First-principles data

According to r2SCAN+rVV10, perovskite (SrZrO3)_8 containing 1 Zr-site Ta and 1 O-site N (lowest-energy configuration found, zero stress, space group P1, pseudocubic axes with a ≤ b ≤ c) (remark: this method missed its lab check; the cell is polar, so this may be a frozen ferroelectric's response) has a soft-mode frequency along the a axis of 212 cm^-1, a frequency of the b-polarised soft phonon of 202 cm^-1, a wavenumber of the soft transverse optical phonon polarised along c of 222 cm^-1, a soft-mode dielectric strength normalised to the sum over all polar phonons (E ∥ a) of 0.20, a fraction of the b-axis ionic permittivity due to the soft mode of 0.15 and a relative contribution of the soft mode to the lattice dielectric constant along c of 0.11.